Relaxed structures from a DFT study of these cases:
- an In dangling bond (backed by two P and one O) with added F near the interface of HfO2 on In-terminated InP(001)
- an In dangling bond (backed by two P and one O) near the interface of HfO2 on In-terminated InP(001)

They can include metastable forms and reference structures, such as a clean host or a free molecule. Learned potentials proposed many of the starting structures, and made any amorphous part.

A periodic cell (FH2Hf40In48O91P40, charge +1), relaxed in r2SCAN:
222
Lattice="11.8136 0 0 0 11.8136 0 -0.8021 0.7051 27.9106" pbc="T T T"
H 9.434 10.402 0.022
In 9.153 5.581 0.145
O 1.353 1.587 0.225
In 11.681 8.804 0.216
In 5.279 9.227 0.206
In 8.723 0.1 0.545
In 11.512 3.071 0.688
In 2.736 0.107 1.13
P 7.172 4.477 1.48
P 1.322 4.787 1.617
P 4.024 7.523 1.619
P 10.043 7.476 1.629
P 4.326 1.886 1.85
P 6.917 10.508 1.76
P 1.053 10.321 1.98
P 10.014 1.605 2.087
In 5.647 6.029 2.958
In 8.469 8.978 3.085
In 2.64 3.303 3.198
In 11.567 6.045 3.153
In 5.596 0.177 3.322
In 8.421 3.116 3.279
In 2.675 8.888 3.31
In 11.499 0.098 3.446
P 10.043 4.554 4.624
P 7.039 7.486 4.601
P 1.256 1.665 4.691
P 4.211 4.682 4.654
P 9.924 10.391 4.729
P 7.047 1.637 4.82
P 1.161 7.469 4.756
P 4.093 10.478 4.753
In 8.484 5.941 6.031
In 11.508 3.083 6.136
In 11.555 9.055 6.139
In 2.635 0.169 6.223
In 5.565 3.175 6.203
In 2.713 6.06 6.189
In 5.59 8.958 6.16
In 8.572 11.962 6.223
P 10.294 7.191 7.377
P 1.23 4.527 7.601
P 10.039 1.637 7.677
P 4.09 1.696 7.667
P 7.045 4.637 7.707
P 4.095 7.575 7.706
P 1.117 10.53 7.703
P 7.023 10.508 7.656
F 9.267 7.95 8.473
In 8.537 3.117 9.131
In 5.556 12.036 9.085
In 2.635 3.134 9.172
In -0.157 5.943 9.165
In 5.546 6.11 9.203
In 2.592 9.046 9.179
In 11.473 11.999 9.219
In 8.121 9.443 9.638
P 7.061 1.619 10.601
P 10.008 4.619 10.576
P 4.098 10.572 10.571
P 1.128 1.721 10.657
P 4 4.678 10.685
P 1.093 7.587 10.663
P 6.954 7.555 10.792
P 10.067 10.505 10.796
In 5.509 3.102 11.991
In 2.65 12.056 12.048
In -0.281 3.281 12.137
In 8.573 6.045 12.136
In 5.459 9.123 12.16
In 8.52 11.996 12.176
In 2.489 6.146 12.252
In 11.45 8.907 12.362
P 6.969 4.549 13.443
P 10 1.755 13.492
P 1.289 10.546 13.527
P 4.133 1.661 13.608
P 4.015 7.716 13.644
P 6.994 10.532 13.623
P 0.925 4.792 13.789
P 9.961 7.351 13.771
In 11.35 11.897 14.717
In 2.799 3.446 14.761
In 5.605 6.15 14.827
In 8.287 2.96 14.884
In 8.379 8.922 15.019
In 5.73 12.155 15.14
In 2.909 9.423 15.169
O 10.167 10.218 15.173
O 3.976 5.068 15.599
In 11.008 6.026 15.811
O 7.234 1.516 15.936
O 9.483 4.369 15.902
O 7.087 7.198 15.886
O 4.459 10.634 16.045
H 2.101 9.061 16.636
O -0.38 7.965 16.715
O 2.492 3.093 16.812
O -0.176 11.835 16.771
O 0.95 5.664 17.139
Hf 10.711 9.883 17.058
O 8.622 9.059 17.163
Hf 3.128 5.13 17.442
O 5.061 1.175 17.563
O 7.001 3.65 17.686
Hf 8.931 4.114 17.807
O 2.997 7.138 17.837
O 6.817 11.262 17.779
O 9.107 2.07 17.916
O 10.259 5.793 17.938
Hf 7.194 7.416 17.88
O -0.067 2.853 17.953
Hf 4.839 10.875 17.979
Hf 7.108 1.542 18.149
Hf 3.397 2.032 18.236
Hf 0.976 7.567 18.235
O 4.397 3.869 18.344
O 5.467 6.323 18.345
O 5.83 8.823 18.276
O 9.747 11.16 18.312
Hf 10.927 1.102 18.39
O 0.55 9.554 18.38
O 2.935 11.801 18.427
Hf 0.071 4.573 18.814
O 7.844 5.622 18.955
Hf 8.106 10.203 19.027
O 2.046 4.876 19.216
Hf 5.983 4.581 19.445
Hf 4.249 7.678 19.418
O 8.504 8 19.405
O 3.981 9.784 19.537
O 9.929 4.176 19.622
O 0.458 11.92 19.616
Hf 1.868 10.454 19.679
O 6.298 2.601 19.832
O -0.206 6.866 19.892
O 2.147 8.193 19.945
O 7.729 12.287 19.89
Hf 9.52 6.356 20.031
O 3.089 2.491 20.152
O 10.401 1.511 20.514
O 4.166 5.632 20.498
O 6.804 9.829 20.624
O 9.505 10.15 20.602
O 5.009 12.117 20.641
O 0.322 4.061 20.794
Hf 2.329 4.31 21.17
O 0.549 9.907 21.348
Hf 10.961 11.488 21.254
Hf 6.774 1.417 21.401
O 4.857 8.013 21.378
Hf 4.978 10.231 21.426
Hf 10.252 3.304 21.483
O 6.5 5.006 21.481
O 2.837 11.1 21.489
O 9.316 5.236 21.745
Hf 0.993 7.8 21.711
Hf 3.391 1.267 21.753
O 8.245 2.753 22.035
Hf 8.219 9.906 22.117
O 1.989 2.684 22.316
Hf 5.021 6.146 22.328
O 1.834 5.991 22.356
O 5.019 2.106 22.52
O 8.227 7.983 22.496
O 6.727 11.422 22.596
O 0.445 12.278 22.611
O 9.682 11.222 22.839
O -0.469 7.721 22.932
O 2.31 8.763 22.974
O 3.925 4.536 23.061
Hf 7.865 4.628 23.155
O -0.587 3.409 23.263
Hf 1.634 10.693 23.259
O 4.628 10.208 23.409
O 2.746 0.758 23.748
Hf 0.779 2.066 23.909
O 6.527 6.075 23.852
O 4.036 6.803 24.127
O 6.569 3.285 24.332
O 9.095 5.96 24.32
O 8.047 9.856 24.261
O -0.049 10.024 24.299
Hf 4.624 3.005 24.399
Hf 2.232 5.67 24.398
Hf 8.052 7.758 24.48
O 8.982 3.445 24.552
Hf 6.26 10.906 24.6
O 10.855 0.917 24.74
O 2.196 3.59 24.687
O 0.197 5.903 24.794
O 5.997 8.475 24.753
Hf 3.744 8.815 24.76
Hf 9.889 10.805 24.807
O 5.231 0.92 24.923
Hf -0.109 8.042 24.898
O 2.466 10.372 25.116
Hf 10.446 4.67 25.15
O 7.973 12.058 25.238
O 1.971 7.61 25.271
O 9.805 8.586 25.393
Hf 7.846 2.166 25.594
Hf 5.499 6.559 25.705
Hf 3.414 12.091 25.767
O 1.444 1.228 25.899
O -0.067 3.246 25.891
O 4.984 4.624 25.95
O 4.852 10.448 26.083
O 3.727 2.384 26.397
O 7.346 6.895 26.386
Hf -0.596 1.193 26.632
O 4.188 7.806 26.647
Hf 1.86 3.276 26.678
O 2.257 5.232 26.675
O 10.681 11.074 26.76
O 9.431 2.031 26.948
O 9.796 5.038 27.11
O 0.207 8.182 27.062
O 6.751 2.247 27.288
In 2.019 7.172 27.479
O 3.14 11.564 27.734
In 5.131 3.461 27.79

A periodic cell (FH2Hf40In48O91P40, net moment 1 μB), relaxed in r2SCAN:
222
Lattice="11.8136 0 0 0 11.8136 0 -0.8021 0.7051 27.9106" pbc="T T T"
H 9.433 10.463 0.034
O 1.333 1.612 0.223
In 9.14 5.595 0.161
In 11.679 8.822 0.227
In 5.266 9.257 0.236
In 8.705 0.138 0.586
In 11.505 3.1 0.716
In 2.722 0.128 1.141
P 7.143 4.505 1.475
P 1.315 4.819 1.621
P 4 7.549 1.632
P 10.027 7.504 1.619
P 6.906 10.53 1.778
P 4.301 1.914 1.853
P 1.029 10.358 1.986
P 9.99 1.659 2.113
In 5.643 6.067 2.991
In 8.442 8.975 3.116
In 2.597 3.313 3.226
In 11.553 6.086 3.163
In 5.582 0.208 3.336
In 8.4 3.192 3.311
In 2.638 8.915 3.336
In 11.493 0.153 3.474
P 4.182 4.699 4.645
P 9.998 4.663 4.615
P 7.061 7.461 4.635
P 1.201 1.735 4.744
P 9.929 10.402 4.695
P 7.04 1.662 4.823
P 1.122 7.507 4.788
P 4.075 10.505 4.752
In 5.608 8.975 6.142
In 2.607 0.203 6.225
In 5.517 3.177 6.206
In 11.389 3.214 6.246
In 2.701 6.089 6.204
In 11.462 9.039 6.216
In 8.538 11.915 6.212
In 8.585 6.011 6.271
P 1.226 4.609 7.633
F 9.994 4.565 7.646
P 10.043 1.528 7.665
P 4.089 1.675 7.683
P 6.956 4.625 7.704
P 4.112 7.59 7.697
P 9.983 7.618 7.683
P 7.053 10.446 7.662
P 1.135 10.518 7.684
In 8.63 3.189 9.035
In 11.407 5.994 9.063
In 5.611 11.995 9.087
In 2.621 3.162 9.164
In 5.529 6.094 9.221
In 2.578 9.02 9.183
In 8.537 9.029 9.207
In 11.483 11.938 9.235
P 7.107 1.633 10.54
P 4.113 10.55 10.547
P 1.138 1.707 10.641
P 1.073 7.526 10.618
P 10.017 4.582 10.665
P 4.003 4.655 10.705
P 7.073 7.533 10.672
P 10.058 10.41 10.73
In 5.548 3.065 11.963
In 5.569 9.088 12.039
In 2.668 12.037 12.028
In 8.513 11.925 12.065
In -0.261 3.245 12.165
In 8.557 6.012 12.152
In 2.481 6.142 12.232
In -0.33 8.886 12.305
P 9.994 1.675 13.44
P 6.971 4.509 13.461
P 1.307 10.526 13.509
P 4.152 1.644 13.592
P 4.085 7.71 13.551
P 7.023 10.495 13.585
P 0.947 4.773 13.799
P 9.983 7.337 13.754
In 11.36 11.863 14.702
In 2.834 3.437 14.759
In 5.611 6.137 14.803
In 8.318 2.901 14.858
In 8.396 8.897 15.011
In 2.961 9.388 15.104
In 5.757 12.116 15.095
O 10.172 10.195 15.183
O 3.984 5.074 15.606
In 11.014 6.01 15.796
O 7.23 1.489 15.937
O 9.497 4.322 15.888
O 7.088 7.182 15.884
O 4.47 10.623 16.035
H 2.121 8.951 16.537
O -0.395 7.948 16.735
O 2.508 3.086 16.811
O -0.184 11.827 16.764
O 0.958 5.658 17.14
Hf 10.714 9.869 17.061
O 8.616 9.049 17.163
Hf 3.135 5.124 17.445
O 5.063 1.165 17.59
O 6.999 3.631 17.691
Hf 8.93 4.094 17.789
O 3.002 7.129 17.849
O 6.819 11.247 17.786
O 9.11 2.053 17.911
O 10.259 5.769 17.92
Hf 7.192 7.407 17.873
O -0.048 2.833 17.959
Hf 4.838 10.867 17.969
Hf 7.106 1.527 18.15
Hf 3.397 2.024 18.243
Hf 0.982 7.56 18.231
O 5.826 8.813 18.274
O 9.752 11.14 18.323
Hf 10.93 1.088 18.384
O 4.399 3.861 18.353
O 5.467 6.315 18.353
O 0.587 9.554 18.351
O 2.932 11.793 18.423
Hf 0.074 4.56 18.806
O 7.846 5.611 18.938
Hf 8.106 10.187 19.03
O 2.046 4.863 19.216
Hf 5.988 4.572 19.444
Hf 4.251 7.673 19.425
O 8.502 7.988 19.404
O 3.985 9.783 19.539
O 9.928 4.161 19.608
O 0.455 11.909 19.617
Hf 1.871 10.448 19.68
O 6.299 2.594 19.839
O -0.209 6.862 19.88
O 7.726 12.278 19.897
Hf 9.521 6.34 20.013
O 2.146 8.19 19.952
O 3.084 2.484 20.157
O 10.399 1.502 20.512
O 4.158 5.633 20.503
O 6.8 9.823 20.627
O 9.501 10.137 20.611
O 5.004 12.117 20.656
O 0.316 4.063 20.79
Hf 2.322 4.308 21.172
O 0.545 9.902 21.346
Hf 10.956 11.481 21.255
Hf 6.769 1.413 21.405
O 4.853 8.012 21.386
Hf 4.975 10.23 21.434
Hf 10.245 3.297 21.475
O 6.497 5.005 21.48
O 2.834 11.096 21.495
O 9.31 5.234 21.731
Hf 0.99 7.798 21.716
Hf 3.387 1.265 21.762
O 8.242 2.751 22.038
Hf 8.21 9.906 22.124
O 1.981 2.683 22.319
Hf 5.017 6.143 22.331
O 1.826 5.987 22.36
O 5.015 2.107 22.527
O 8.21 7.986 22.504
O 6.715 11.416 22.602
O 0.437 12.274 22.614
O 9.673 11.225 22.84
O -0.473 7.724 22.936
O 2.3 8.761 22.98
O 3.921 4.535 23.064
O -0.597 3.399 23.248
Hf 7.865 4.629 23.155
Hf 1.629 10.692 23.263
O 4.621 10.203 23.419
O 2.735 0.756 23.753
Hf 0.766 2.07 23.913
O 6.522 6.072 23.852
O 4.03 6.805 24.128
O 6.567 3.285 24.333
O 9.092 5.962 24.311
O 8.039 9.858 24.27
O -0.057 10.028 24.301
Hf 4.619 3.009 24.407
Hf 2.226 5.672 24.407
Hf 8.046 7.759 24.488
O 8.978 3.451 24.558
Hf 6.249 10.906 24.611
O 10.845 0.919 24.744
O 2.191 3.591 24.686
O 0.187 5.906 24.8
O 5.991 8.475 24.764
Hf 3.736 8.813 24.777
Hf 9.881 10.811 24.81
O 5.22 0.917 24.928
Hf -0.114 8.047 24.904
O 2.456 10.373 25.123
Hf 10.433 4.679 25.17
O 7.963 12.064 25.237
O 1.965 7.61 25.279
O 9.799 8.585 25.392
Hf 7.842 2.17 25.604
Hf 5.494 6.558 25.71
Hf 3.402 12.094 25.775
O 1.434 1.228 25.908
O -0.069 3.243 25.868
O 4.971 4.623 25.942
O 4.84 10.445 26.096
O 3.719 2.388 26.397
O 7.345 6.885 26.382
Hf -0.61 1.205 26.639
Hf 1.851 3.277 26.679
O 2.246 5.235 26.673
O 4.18 7.792 26.65
O 10.665 11.083 26.76
O 9.424 2.052 26.95
O 9.79 5.053 27.115
O 0.203 8.202 27.062
O 6.737 2.262 27.29
In 2.004 7.171 27.5
O 3.127 11.584 27.741
In 5.119 3.477 27.8

A periodic cell (FH2Hf40In48O91P40, net moment 1 μB), relaxed in r2SCAN:
222
Lattice="11.8136 0 0 0 11.8136 0 -0.8021 0.7051 27.9106" pbc="T T T"
In 9.151 5.582 0.139
O 1.315 1.62 0.223
In 11.654 8.835 0.231
In 5.253 9.26 0.224
H 9.72 10.521 0.445
In 8.799 0.213 0.595
In 11.56 3.166 0.715
In 2.718 0.136 1.132
P 7.145 4.519 1.466
P 10.023 7.487 1.617
P 3.952 7.575 1.599
P 1.329 4.878 1.659
P 6.923 10.589 1.67
P 4.286 1.946 1.815
P 1.021 10.374 1.976
P 10.017 1.788 2.122
In 5.574 6.061 2.899
In 8.45 9.044 3.009
In 2.632 3.355 3.219
In 11.531 6.101 3.195
In 5.593 0.232 3.26
In 8.41 3.265 3.342
In 2.624 8.935 3.329
In 11.49 0.206 3.41
P 6.923 7.587 4.462
P 9.898 10.487 4.63
P 1.23 1.75 4.706
P 4.194 4.735 4.664
P 9.991 4.717 4.738
P 4.07 10.553 4.7
P 7.03 1.687 4.778
P 1.117 7.526 4.803
In 8.302 6.136 5.997
In 5.567 9.041 6.109
In 11.489 9.168 6.097
In 2.623 0.221 6.201
In 8.539 0.181 6.179
In 5.558 3.201 6.19
In 11.465 3.158 6.173
In 2.698 6.114 6.219
P 9.678 7.844 7.355
P 1.262 4.532 7.639
P 7.085 10.469 7.621
P 10.05 1.62 7.655
P 4.147 1.662 7.658
P 7.057 4.653 7.675
P 4.147 7.596 7.685
P 1.135 10.547 7.672
F 10.611 6.606 8.026
In 8.563 3.114 9.087
In 2.634 9.058 9.133
In 5.636 11.981 9.07
In 2.698 3.086 9.166
In 5.569 6.088 9.198
In 11.494 11.982 9.219
In 8.486 9.085 9.264
In 0.153 5.681 9.576
P 7.099 1.612 10.571
P 4.145 10.555 10.554
P 1.162 1.701 10.656
P 10.025 4.527 10.651
P 4.027 4.661 10.685
P 7.084 7.522 10.683
P 1.192 7.629 10.727
P 10.09 10.422 10.717
In 5.541 3.074 11.968
In 2.697 12.036 12.034
In 8.589 6.017 12.147
In 5.591 9.087 12.05
In 8.536 11.899 12.073
In -0.248 3.197 12.207
In 2.561 6.129 12.301
In 11.456 8.914 12.368
P 6.999 4.5 13.449
P 9.999 1.648 13.468
P 1.336 10.531 13.522
P 4.167 1.645 13.604
P 4.139 7.71 13.593
P 7.038 10.491 13.602
P 0.945 4.777 13.816
P 9.99 7.322 13.774
In -0.422 11.857 14.722
In 2.831 3.427 14.763
In 5.642 6.104 14.827
In 8.319 2.889 14.869
In 8.405 8.881 15.016
In 2.971 9.379 15.12
In 5.762 12.107 15.104
O 10.201 10.178 15.18
O 3.992 5.063 15.615
In 11.02 5.988 15.808
O 9.49 4.306 15.902
O 7.114 7.15 15.904
O 7.232 1.483 15.951
O 4.469 10.615 16.052
H 2.101 8.918 16.528
O 2.503 3.079 16.816
O -0.404 7.935 16.753
O -0.176 11.821 16.781
Hf 10.715 9.859 17.067
O 0.96 5.648 17.158
O 8.618 9.048 17.169
Hf 3.127 5.114 17.449
O 5.06 1.161 17.602
O 6.992 3.628 17.701
Hf 8.924 4.09 17.802
O 6.818 11.243 17.791
O 9.108 2.05 17.926
O 10.257 5.76 17.939
O 3.001 7.121 17.855
Hf 7.193 7.399 17.886
O -0.043 2.826 17.972
Hf 4.838 10.864 17.982
Hf 7.104 1.522 18.155
Hf 3.39 2.017 18.248
Hf 0.979 7.551 18.239
O 5.824 8.807 18.277
O 9.749 11.138 18.323
Hf 10.928 1.083 18.393
O 4.392 3.855 18.362
O 5.468 6.309 18.362
O 0.588 9.548 18.355
O 2.927 11.786 18.431
Hf 0.07 4.552 18.82
O 7.842 5.604 18.956
Hf 8.106 10.182 19.026
O 2.044 4.855 19.23
Hf 4.249 7.666 19.427
O 8.506 7.982 19.409
Hf 5.982 4.564 19.451
O 3.98 9.775 19.545
O 9.925 4.148 19.619
O 0.452 11.904 19.627
Hf 1.867 10.44 19.684
O 6.295 2.586 19.847
O -0.212 6.857 19.894
O 7.725 12.27 19.904
Hf 9.517 6.334 20.026
O 2.143 8.183 19.958
O 3.075 2.478 20.162
O 10.395 1.495 20.52
O 4.153 5.631 20.508
O 6.795 9.818 20.624
O 9.504 10.128 20.608
O 4.997 12.108 20.655
O 0.309 4.057 20.806
Hf 2.317 4.302 21.183
Hf 10.951 11.475 21.26
Hf 6.762 1.4 21.407
O 4.852 8.008 21.391
O 0.539 9.895 21.35
Hf 4.97 10.222 21.438
Hf 10.236 3.288 21.482
O 6.486 4.992 21.488
O 2.829 11.087 21.5
O 9.298 5.216 21.738
Hf 0.975 7.79 21.716
Hf 3.376 1.255 21.761
O 8.235 2.735 22.051
Hf 8.207 9.894 22.114
O 1.971 2.673 22.325
Hf 5.009 6.141 22.333
O 1.817 5.982 22.367
O 5.002 2.096 22.526
O 8.211 7.969 22.487
O 6.705 11.401 22.607
O 0.434 12.267 22.62
O 9.655 11.234 22.835
O -0.491 7.713 22.932
O 2.284 8.75 22.99
O 3.906 4.531 23.061
Hf 7.849 4.613 23.16
O -0.614 3.401 23.267
Hf 1.622 10.682 23.265
O 4.601 10.196 23.419
O 2.737 0.757 23.759
O 6.516 6.073 23.85
Hf 0.758 2.061 23.92
O 4.023 6.804 24.128
O 8.039 9.841 24.248
O 6.541 3.283 24.324
O 9.083 5.943 24.304
O -0.07 10.017 24.289
Hf 4.595 3.001 24.396
Hf 2.218 5.669 24.41
Hf 8.043 7.744 24.472
O 8.949 3.43 24.582
Hf 6.245 10.87 24.61
O 10.833 0.917 24.741
O 2.177 3.59 24.688
O 0.182 5.9 24.793
O 5.99 8.482 24.761
Hf 3.719 8.809 24.782
Hf 9.872 10.799 24.802
O 5.24 0.908 24.936
Hf -0.128 8.039 24.902
Hf 10.432 4.656 25.142
O 2.439 10.37 25.126
O 1.954 7.603 25.289
O 7.949 12.006 25.297
O 9.786 8.572 25.381
Hf 7.79 2.135 25.585
Hf 5.488 6.559 25.708
Hf 3.405 12.088 25.768
O 1.424 1.22 25.91
O -0.083 3.229 25.875
O 4.946 4.63 25.934
O 4.818 10.432 26.085
O 3.715 2.38 26.377
O 7.343 6.881 26.373
Hf -0.628 1.196 26.637
O 4.179 7.788 26.648
Hf 1.848 3.265 26.68
O 2.216 5.225 26.69
O 10.656 11.07 26.736
O 9.379 1.99 26.947
O 9.814 5.051 27.098
O 0.17 8.206 27.055
O 6.74 2.283 27.286
In 1.964 7.171 27.496
O 3.122 11.595 27.735
In 5.118 3.489 27.786

A periodic cell (FH2Hf40In48O91P40, net moment 1 μB), relaxed in r2SCAN:
222
Lattice="11.8136 0 0 0 11.8136 0 -0.8021 0.7051 27.9106" pbc="T T T"
O 1.327 1.619 0.22
In 9.145 5.593 0.156
In 11.679 8.825 0.236
In 5.272 9.263 0.234
H 9.631 10.497 0.299
In 8.771 0.191 0.608
In 11.539 3.126 0.736
In 2.724 0.134 1.137
P 7.155 4.503 1.479
P 10.04 7.486 1.626
P 3.996 7.558 1.618
P 1.321 4.848 1.659
P 6.931 10.562 1.721
P 4.305 1.92 1.845
P 1.041 10.361 1.987
P 10.015 1.725 2.155
In 5.632 6.064 2.958
In 8.464 9.013 3.065
In 2.635 3.339 3.229
In 11.526 6.07 3.215
In 5.584 0.188 3.314
In 2.67 8.937 3.342
In 8.424 3.254 3.359
In 11.489 0.142 3.465
P 7.038 7.51 4.534
P 1.243 1.713 4.716
P 4.199 4.718 4.676
P 9.927 10.411 4.714
P 7.041 1.667 4.777
P 9.977 4.705 4.758
P 1.13 7.527 4.761
P 4.123 10.488 4.77
In 2.644 0.184 6.22
In 8.552 0.175 6.2
In 5.545 3.155 6.2
In 11.473 3.15 6.162
In 2.646 6.087 6.203
In 5.675 8.925 6.245
In 11.486 9.034 6.213
In 8.425 6.184 6.282
P 1.152 4.603 7.643
F 7.045 7.551 7.624
P 10.062 1.618 7.667
P 4.076 1.699 7.682
P 7.05 4.531 7.699
P 4.025 7.586 7.697
P 10.077 7.551 7.683
P 1.124 10.549 7.678
P 7.073 10.556 7.657
In 8.55 3.07 9.138
In 5.649 6.176 9.108
In 8.467 8.942 9.103
In 5.595 12.025 9.088
In 2.617 3.189 9.17
In 11.525 6.088 9.156
In 2.564 9.052 9.176
In 11.47 11.956 9.24
P 4.118 10.554 10.55
P 7.071 1.601 10.618
P 1.147 1.709 10.635
P 10.022 4.589 10.575
P 4.048 4.705 10.638
P 7.081 7.544 10.73
P 1.116 7.575 10.682
P 10.029 10.378 10.669
In 5.513 3.112 11.968
In 2.672 12.041 12.03
In -0.267 3.253 12.126
In 8.574 6.003 12.134
In 5.564 9.093 12.06
In 8.539 11.874 12.073
In 2.53 6.118 12.227
In 11.451 8.928 12.31
P 9.996 1.678 13.419
P 6.984 4.512 13.458
P 1.306 10.536 13.512
P 4.151 1.651 13.592
P 4.083 7.711 13.571
P 7.022 10.494 13.603
P 9.99 7.33 13.748
P 0.945 4.774 13.771
In 11.361 11.876 14.701
In 8.322 2.894 14.85
In 2.818 3.434 14.755
In 5.617 6.133 14.805
In 8.398 8.884 15.009
In 2.951 9.39 15.111
In 5.755 12.125 15.098
O 10.174 10.198 15.173
O 3.982 5.068 15.6
In 11.012 6.01 15.794
O 7.233 1.492 15.939
O 9.498 4.316 15.884
O 7.095 7.173 15.888
O 4.466 10.627 16.034
H 2.118 8.969 16.553
O -0.395 7.95 16.729
O 2.501 3.084 16.808
O -0.186 11.831 16.763
O 0.953 5.656 17.134
Hf 10.711 9.87 17.054
O 8.618 9.049 17.162
Hf 3.131 5.12 17.438
O 5.061 1.165 17.587
O 6.995 3.632 17.693
Hf 8.927 4.096 17.786
O 2.998 7.126 17.844
O 6.816 11.247 17.786
O 9.108 2.054 17.914
O 10.254 5.77 17.916
Hf 7.189 7.406 17.875
O -0.051 2.834 17.958
Hf 4.836 10.866 17.967
Hf 7.105 1.527 18.15
Hf 3.393 2.023 18.24
Hf 0.978 7.56 18.228
O 4.395 3.861 18.349
O 5.822 8.812 18.27
O 9.749 11.142 18.317
Hf 10.927 1.089 18.384
O 5.465 6.314 18.354
O 0.578 9.553 18.353
O 2.93 11.792 18.423
Hf 0.069 4.562 18.803
O 7.843 5.611 18.94
Hf 8.105 10.187 19.026
O 2.042 4.862 19.212
Hf 5.984 4.569 19.444
Hf 4.247 7.671 19.421
O 8.499 7.988 19.404
O 3.98 9.781 19.537
O 9.924 4.162 19.605
O 0.453 11.909 19.617
Hf 1.867 10.446 19.678
O 6.295 2.591 19.84
O -0.214 6.859 19.878
O 2.142 8.187 19.948
O 7.725 12.277 19.897
Hf 9.516 6.339 20.016
O 3.082 2.483 20.155
O 10.396 1.501 20.511
O 4.154 5.627 20.502
O 6.797 9.824 20.625
O 9.501 10.136 20.606
O 5.002 12.113 20.656
O 0.312 4.062 20.788
Hf 2.318 4.305 21.169
O 0.542 9.9 21.344
Hf 10.954 11.48 21.255
Hf 6.766 1.408 21.405
O 4.852 8.007 21.381
Hf 4.971 10.225 21.431
Hf 10.242 3.296 21.472
O 6.494 4.997 21.48
O 2.831 11.094 21.493
O 9.304 5.227 21.73
Hf 0.986 7.795 21.713
Hf 3.383 1.262 21.761
O 8.24 2.744 22.043
Hf 8.21 9.901 22.118
O 1.976 2.68 22.317
Hf 5.014 6.138 22.328
O 1.823 5.983 22.36
O 5.01 2.102 22.526
O 8.214 7.978 22.494
O 6.717 11.413 22.606
O 0.435 12.27 22.616
O 9.668 11.227 22.837
O -0.476 7.716 22.933
O 2.296 8.757 22.978
O 3.918 4.531 23.064
O -0.606 3.395 23.249
Hf 7.861 4.617 23.159
Hf 1.627 10.688 23.262
O 4.617 10.196 23.415
O 2.737 0.756 23.753
O 6.522 6.068 23.848
Hf 0.761 2.068 23.913
O 4.03 6.802 24.124
O 6.56 3.278 24.332
O 9.09 5.95 24.308
O 8.042 9.849 24.258
O -0.061 10.019 24.292
Hf 4.612 3.003 24.405
Hf 2.223 5.669 24.404
Hf 8.047 7.75 24.478
O 8.968 3.439 24.576
Hf 6.25 10.887 24.611
O 10.836 0.916 24.744
O 2.186 3.589 24.685
O 0.184 5.899 24.798
O 5.995 8.475 24.761
Hf 3.732 8.809 24.777
Hf 9.881 10.802 24.807
O 5.23 0.91 24.932
Hf -0.117 8.04 24.904
O 2.452 10.369 25.12
Hf 10.431 4.669 25.171
O 1.962 7.604 25.277
O 7.958 12.027 25.283
O 9.795 8.574 25.386
Hf 7.823 2.149 25.601
Hf 5.494 6.553 25.706
Hf 3.404 12.089 25.772
O 1.432 1.221 25.909
O -0.074 3.23 25.863
O 4.965 4.622 25.944
O 4.83 10.435 26.089
O 3.719 2.383 26.389
O 7.348 6.877 26.376
Hf -0.614 1.196 26.639
O 4.18 7.782 26.642
Hf 1.851 3.271 26.677
O 2.23 5.23 26.683
O 10.675 11.069 26.745
O 9.406 2.018 26.961
O 9.804 5.047 27.121
O 0.198 8.203 27.058
O 6.746 2.27 27.293
In 1.998 7.174 27.497
O 3.13 11.588 27.74
In 5.123 3.476 27.801
